Simulation summary

## (101) surface of α-cristobalite SiO2 with 4.9 Q³ silanols per nm², reaction O-Mg(C5H5)* + H2O2 → O-Mg(OOH)* + CpH (co-reactant's ligand exchange; following O-H* + MgCp2 → O-Mg(C5H5)* + CpH; the grafted Mg is bonded to one O and one OH of the surface), calculated in a cell of 1.63 square nanometers
RPBE//r2SCAN+rVV10 results
remark: not checked against measurements
pre-reaction adsorption energy (negative = energetically favorable): -0.21 eV
energy of the separated products relative to the separated reactants: -0.19 eV
energy change on going from infinitely separated reactants to surface-bound products, before any desorb: -0.44 eV
desorption energy E_des of the gaseous product: 0.25 eV